Compound & Space group & Functional & Formation energy from the elements [eV/atom] \\
\hline
SnAuCu₂ & Fm3̄m & SevenNet-l3i5 (machine-learned potential) & 0.00 \\
SnZn₃Te₄ & P4/mmm & DFT (r2SCAN) & -0.21 \\